According to r2SCAN, the (001) face of SrZn intermetallic (space group #62) (15.5 Å thick) has a WF of 2.71 eV.